Simulation summary

[a mean-field microkinetic model on r²SCAN+rVV10//rev-vdW-DF2 (worse than guessing on published processes)] Ru(C₆H₆)(chd)/purge/HCOOH/purge cycle for thermal Ru ALD on Ru(0001), doses: 10 Pa for 2 s then 100 Pa for 10 s, with 5 s purges, chd: 1,3-cyclohexadiene (remark: this model missed its lab check; the model has no sink for the precursor's carbon, so any that stays limits growth; no growth of Ru, with solid C favoured; that may be false, as this functional puts deposition too far uphill; a gap in growth may be false, as a full layer can jam in the model): net Ru atom uptake per ALD cycle at 200 °C = 0.037 atoms/nm², net Ru atom uptake per ALD cycle at 300 °C = 0.035 atoms/nm²